- H at the Σ13 (320)[001] symmetric tilt grain boundary in fcc Cu, interstitial, 1.45 solute atoms per nm²: PBEsol + Landauer transport (remark: the same calculation in r2SCAN missed its lab check on pure metals' clean boundaries; may not be converged) specific resistance added to the clean boundary's 0.015 fΩ m², specific resistance 0.131 fΩ m², mean electron reflection probability 13.3 %, Landauer conductance per area 1.012 ×10¹⁵ S/m²
- O at the asymmetric 70° grain boundary (10 -6 -4 1)/(8 -6 -2 -9) in hcp Ru, lowest arrangement found, 7.94 solute atoms per nm²: LAK + Landauer transport (remark: the same calculation in r2SCAN missed its lab check on pure metals' clean boundaries; the solute changed the boundary's structure) specific resistance added to the clean boundary's 0.204 fΩ m², specific resistance 0.969 fΩ m², mean electron reflection probability (incident from the (10 -6 -4 1) grain) 58.0 %, mean electron reflection probability (incident from the (8 -6 -2 -9) grain) 63.0 %, Landauer conductance per area 0.6241 ×10¹⁵ S/m²
- H-decorated asymmetric Σ75 (3 -4 0)/(2 -11 10) GB (52.2°) in fcc Ir, lowest-energy structure located, 3.61 solutes per nm²: PBEsol + Landauer transport (remark: the same calculation in r2SCAN missed its lab check on pure metals' clean boundaries) specific resistance added to the clean boundary's 0.002 fΩ m², specific resistance 0.575 fΩ m², mean electron reflection probability (incident from the (3 -4 0) grain) 54.4 %, mean electron reflection probability (incident from the (2 -11 10) grain) 53.7 %, Landauer conductance per area 0.9399 ×10¹⁵ S/m²
- O at the Σ3 (111)[1-10] symmetric tilt grain boundary in bcc Mo, interstitial, 5.82 solute atoms per nm²: PBEsol + Landauer transport (remark: the same calculation in r2SCAN missed its lab check on pure metals' clean boundaries) specific resistance added to the clean boundary's 0.123 fΩ m², specific resistance 0.892 fΩ m², mean electron reflection probability 52.7 %, Landauer conductance per area 0.5908 ×10¹⁵ S/m²
- Mn at the Σ3 (111)[1-10] symmetric tilt grain boundary (coherent twin) in fcc Rh, substituting for Rh, 3.2 solute atoms per nm²: r2SCAN + Landauer transport (remark: this method missed its lab check on pure metals' clean boundaries; what a magnetic solute adds depends strongly on the functional; may not be converged) specific resistance added to the clean boundary's 0.156 fΩ m², specific resistance 0.229 fΩ m², mean electron reflection probability 33.7 %, Landauer conductance per area 1.468 ×10¹⁵ S/m²
- symmetric Σ9 (221)[1-10] tilt boundary with Si-for-Ru substitution in RuAl (CsCl prototype), number of solute atoms per unit GB area = 3.75 nm⁻²: PBEsol + Landauer transport (remark: the same calculation in r2SCAN missed its lab check on pure metals' clean boundaries; may not be converged) specific resistance added to the clean boundary's 1.06 fΩ m², specific resistance 1.88 fΩ m², mean electron reflection probability 72.2 %, Landauer conductance per area 0.3841 ×10¹⁵ S/m²
- CsCl-type NiAl Σ3 (111)[1-10] symmetric tilt boundary with Mn replacing Ni, number of solute atoms per unit GB area = 7.04 nm⁻²: r2SCAN + Landauer transport (remark: this method missed its lab check on pure metals' clean boundaries; what a magnetic solute adds depends strongly on the functional; may not be converged) specific resistance added to the clean boundary's 0.752 fΩ m², specific resistance 1.45 fΩ m², mean electron reflection probability 61.1 %, Landauer conductance per area 0.4207 ×10¹⁵ S/m²
- Cl at the asymmetric 60° grain boundary (-9 3 4)/(-5 -1 20) in C11b MoSi2, lowest arrangement found, 3.32 solute atoms per nm²: PBEsol + Landauer transport (remark: the same calculation in r2SCAN missed its lab check on pure metals' clean boundaries; the solute changed the boundary's structure; a lower structure may exist; sensitive to the cell, as the crystal has few channels) specific resistance added to the clean boundary's 10.1 fΩ m², specific resistance 28.5 fΩ m², mean electron reflection probability (incident from the (-9 3 4) grain) 78.2 %, mean electron reflection probability (incident from the (-5 -1 20) grain) 82.1 %, Landauer conductance per area 0.02811 ×10¹⁵ S/m²